DFT results

DFT (PBEsol) gives 5-atom Sn cluster on the clean buckled-dimer Ge(100)-p(2×2) surface (most stable cluster geometry obtained, surface reaction not included) (remark: the same calculation in r2SCAN+rVV10 missed its lab check; the program warned about an electronic state; the flat form isn't level) a per-atom atomization energy of the supported cluster, to free atoms and the bare surface of 3.65 eV.